Computed values

BEEF-vdW gives Mo substituting for Sn in pyrite-type SnO2 (space group Pa-3) (25% Mo) a net spin moment of the cell of 1.984 μB and a largest spin moment on one atom of 1.618 μB.